{"compound": "Sr3Ge2O7", "space_group": "P2_1/c, No. 14", "method": "r2SCAN+rVV10", "formation energy [eV/atom]": -2.69}
{"compound": "NiIr7N16", "space_group": "P1", "method": "HSEsol", "formation energy [eV/atom]": 0.25}